DFT results

non-crystalline InGaZnO4, Ga atom (bonded to 4 O; 2.21 Å from the defect) at an O vacancy holding one H (charge -1; as H on metal; the missing O was bonded to 3 In and 1 Ga; nearest metals Ga at 1.5 Å, Zn at 1.9 Å, Ga at 2.2 Å, Zn at 3.2 Å and Ga at 3.3 Å) by r2SCAN (remark: such values missed their lab check; a learned potential made the glass; metals trap two of the electrons, and in HSE06 such forms are almost never as stable as charge +1) => quadrupole coupling C_Q of ⁷¹Ga 24.4 MHz, field-gradient asymmetry η 0.64